With MACE-MPA-0 (machine-learned potential), we obtain for the (0001) surface of TiOF (R-3m) (11.5 Å film) a surface energy of -0.13 J/m².

With PBEsol, we obtain for a (100)-oriented surface of ZrSnTe (P4/nmm) (8.2 Å thick layer) (remark: doubtful: it includes the strain energy of another functional's geometry) a surface energy of 0.97 J/m².

Calculations on a (100)-oriented surface of platinum dialuminide (I4/mcm) (9.1 Å thick layer) with PET-MAD-S 1.6 (machine-learned potential) yield a surface energy of 1.65 J/m².

Calculations on a (112̄0)-oriented surface of NbVC (P3m1) (7.5 Å thick layer) with SevenNet-l3i5 (machine-learned potential) yield a surface energy of 2.95 J/m².

With r²SCAN, we obtain for the (110) surface of Heusler LiPd2Ge (Fm-3m) (6.4 Å film) a surface energy of 0.93 J/m².

Calculations on a (101̄0)-oriented surface of iron palladium (R3̄m) (5.5 Å thick layer) with MEAM (force field) yield a surface energy of 1.96 J/m².

With PBE, we obtain for a (001)-oriented surface of Fe₂Ni₃ (Immm) (19.0 Å thick layer) a surface energy of 2.32 J/m².

With rSCAN, we obtain for a (112̄0)-oriented surface of BeZnO₂ (P3m1) (4.5 Å thick layer) (remark: doubtful: it includes the strain energy of another functional's geometry) a surface energy of 0.96 J/m².

With PBE+D3(BJ), we obtain for a (010)-oriented surface of aluminum(III) oxide (Pnnm) (19.4 Å thick layer) (remark: doubtful: it includes the strain energy of another functional's geometry) a surface energy of 1.83 J/m². In the lab, Al2O3 (phase not stated) shows a mean surface energy of 0.905 J/m² (polycrystal).

With PBEsol, we obtain for a (001)-oriented surface of Ta₂HfSi₆ (C222) (6.6 Å thick layer) a surface energy of 2.60 J/m².

Calculations on a (100)-oriented surface of ThCr2Si2-type BaPd₂As₂ (I4/mmm) (4.5 Å thick layer) with SevenNet-l3i5 (machine-learned potential) yield a surface energy of 0.39 J/m².

Calculations on a (001)-oriented surface of orthorhombic nickel monosilicide (Pnma) (8.5 Å thick layer) with r²SCAN yield a surface energy of 2.11 J/m².

With PBEsol, we obtain for a (112̄0)-oriented surface of YScInN₃ (P3m1) (6.6 Å thick layer) a surface energy of 2.03 J/m².

With PBE, we obtain for a (112̄0)-oriented surface of NiHg₂CdPb₂ (R3̄m) (9.3 Å thick layer) (remark: doubtful: it includes the strain energy of another functional's geometry) a surface energy of 0.61 J/m².

Calculations on a (112̄0)-oriented surface of CsVBr₃ (P6₃/mmc) (14.9 Å thick layer) with PBE (remark: not the ground state; doubtful: it includes the strain energy of another functional's geometry) yield a surface energy of 0.16 J/m².

With r²SCAN+rVV10, we obtain for a (010)-oriented surface of PtNiSi₂ (Pmc2₁) (11.6 Å thick layer) a surface energy of 2.50 J/m².

Calculations on a (010)-oriented surface of Li₂ScBiS₄ (C2/m) (7.6 Å thick layer) with PBEsol yield a surface energy of 0.60 J/m².

With r²SCAN, we obtain for a (112̄0)-oriented surface of Si₂CGe (P3m1) (3.4 Å thick layer) a surface energy of 0.40 J/m².

With revPBE, we obtain for a (100)-oriented surface of titanium(IV) oxide-II (6.9 Å thick layer) (remark: doubtful: it includes the strain energy of another functional's geometry) a surface energy of 0.89 J/m². In the lab, TiO2 (rutile, P42/mnm) shows a mean surface energy of 2.2 J/m² (surface enthalpy).

Calculations on a (112̄0)-oriented surface of InGaPAs (P3m1) (8.1 Å thick layer) with PBE (remark: doubtful: it includes the strain energy of another functional's geometry) yield a surface energy of 0.38 J/m².

Calculations on a (010)-oriented surface of ordered Hf₀.₅Zr₀.₅O₂ (Pc) (10.6 Å thick layer) with RPBE (remark: doubtful: it includes the strain energy of another functional's geometry) yield a surface energy of 0.73 J/m².

With PET-OMat-S+D3(BJ) (machine-learned potential), we obtain for the (110) surface of ZnSnSb2 (I-42d) (4.5 Å film) a surface energy of 0.56 J/m².

With PBEsol, we obtain for the (10-10) surface of ScInN2 (R-3m) (3.8 Å film) a surface energy of 1.79 J/m².

With PET-OMat-S (machine-learned potential), we obtain for a (100)-oriented surface of ordered Si₀.₅Ge₀.₅O₂ (P4̄2₁m) (8.7 Å thick layer) a surface energy of 0.87 J/m².

With PBEsol, we obtain for the (11-20) surface of GePb3C3Sn (P3m1) (5.9 Å film) a surface energy of 0.22 J/m².

With PBEsol, we obtain for a (112̄0)-oriented surface of TiSiC₂ (P6₃mc) (6.4 Å thick layer) a surface energy of 2.17 J/m².

With LDA, we obtain for the (010) surface of BiSeCl (Pnma) (8.3 Å film) (remark: doubtful: it includes the strain energy of another functional's geometry) a surface energy of 0.37 J/m².

With PBE+D3(BJ), we obtain for a (112̄0)-oriented surface of Ga₂CS (R3m) (8.8 Å thick layer) (remark: doubtful: it includes the strain energy of another functional's geometry) a surface energy of 1.22 J/m².

Calculations on a (100)-oriented surface of IrCoNiSi₆ (Imm2) (5.7 Å thick layer) with PBE (remark: doubtful: it includes the strain energy of another functional's geometry) yield a surface energy of 1.55 J/m².

With PBE, we obtain for the (010) surface of YTlGe (Cmcm) (10.3 Å film) a surface energy of 0.87 J/m².

Calculations on the (010) surface of WMo2C3 (Cm) (4.3 Å film) with PBEsol yield a surface energy of 3.93 J/m².

Calculations on a (101̄0)-oriented surface of palladium ditelluride (P3̄m1) (10.6 Å thick layer) with WC (remark: doubtful: it includes the strain energy of another functional's geometry) yield a surface energy of 0.61 J/m².